Task: estimate the HSE06 result for a two-dimensional (2D) nanosheet of hafnium oxide (HfO$_2$).
Answer: calculated direct band gap 6.783 eV

Task: estimate the HSE06@PBE result for ordered Ge$_{0.5}$Si$_{0.5}$C (P$\bar{4}$m2) ((001) plane strained biaxially by -2.25%).
Answer: calculated direct band gap 2.786 eV